DFT results

At the vdW-DF-C09 level, Zn6Se5Te in #164 (remark: doubtful: it includes the strain energy of another functional's geometry) shows an enthalpy of formation of -0.40 eV/atom. At the PET-MAD-S 1.6 (machine-learned potential) level, HgLi2SiSSe3 in #8 shows a Hill-averaged shear modulus GH of 18.09 GPa, an E_VRH of 46.92 GPa, a VRH Poisson's ratio of 0.297, a polycrystalline longitudinal sound velocity of 3.695 km s⁻¹, a shear sound speed (polycrystalline) of 1.986 km s⁻¹ and a Debye characteristic temperature from elastic data of 231.6 K. At the r²SCAN level, CrCa5Se6 in #12 shows an enthalpy of formation of -1.99 eV/atom. According to DD-r²SCANH, kyanite (Al2SiO5) ((001)-plane biaxial strain: +1%) (remark: doubtful: a label or description may not fit the structure that was computed) has a computed minimum vertical band gap of 9.664 eV. As measured, unstrained Al2SiO5 (kyanite, P-1) has a band gap of 9.4 eV (300 K, normal-incidence specular reflectance).